| Compound | Symmetry | Theory | Result |
|---|---|---|---|
| AgCaF6Ir | P-31c | r²SCAN shifted to the HSE06 gap with spin–orbit coupling | refractive index perpendicular to the c axis at 589 nm 1.65; refractive index n in the crystallographic c direction at λ = 589 nm 1.61 |
| O2Sr | Immm | r²SCAN shifted to the HSE06 gap | index of refraction for a-polarized light (589 nm) 1.64; refractive index for 589 nm light polarised parallel to the b-axis 1.82; refractive index n in the crystallographic c direction at λ = 589 nm 1.66 |
| MnNbO8P2 | P21/m | r²SCAN+U shifted to the HSE06 gap | refractive index n at 14° from [100] (λ = 589 nm) 1.82; refractive index for 589 nm light polarised parallel to the b-axis 1.95; 589 nm refractive index for polarization 12° off the c-axis 2.04 |
| CF2Sc2 | P-3m1 | r²SCAN+rVV10 shifted to the HSE06 gap | refractive index perpendicular to the c axis at 589 nm 3.22; refractive index n in the crystallographic c direction at λ = 589 nm 2.49 |
| CoCuF6Zn | C2/c | r²SCAN+U shifted to the HSE06 gap | 589 nm refractive index for polarization 12° off the c-axis 1.58; refractive index for 589 nm light polarised parallel to the b-axis 1.58; refractive index n at 13° from [100] (λ = 589 nm) 1.62 |
| CsLiThS3 | Cmcm | r²SCAN+rVV10 shifted to the HSE06 gap | index of refraction for a-polarized light (589 nm) 2.32; refractive index for 589 nm light polarised parallel to the b-axis 2.14; refractive index n in the crystallographic c direction at λ = 589 nm 2.26 |
| schafarzikite-type NiO4Sb2 | - | r²SCAN+U shifted to the HSE06 gap | refractive index perpendicular to the c axis at 589 nm 2.21; refractive index n in the crystallographic c direction at λ = 589 nm 2.25 |
| BiCmBr6 | C2 | r²SCAN+rVV10 shifted to the HSE06 gap | refractive index n for 589 nm light polarised normal to (001) 2.08; index of refraction for a-polarized light (589 nm) 2.13; refractive index for 589 nm light polarised parallel to the b-axis 2.13 |